Computed values

PBEsol run on orthorhombic NiTiSi finished: DOS within ~0.4 eV of E_F = 0.528 states/eV per atom
r2SCAN run on BiZn2CdSb in P-3m1, #164, 2 + 2 superlattice finished: mass per unit volume = 7.606 g/cc, mean nearest-neighbour distance = 2.811 Å, lattice parameter a = 4.360 Å, cell parameter along the c axis = 15.22 Å, average distance from Bi to its 7 nearest neighbors = 2.956 Å, average distance from Sb to its 7 nearest neighbors = 2.888 Å
optB88-vdW run on tetragonal dimolybdenum boride in I4/mcm, #140 finished: DOS within ~0.4 eV of E_F = 0.662 states/eV per atom
rSCAN run on BiHfSb in P4/nmm, #129, 1 + 1 superlattice finished: DOS within ~0.4 eV of E_F = 0.313 states/eV per atom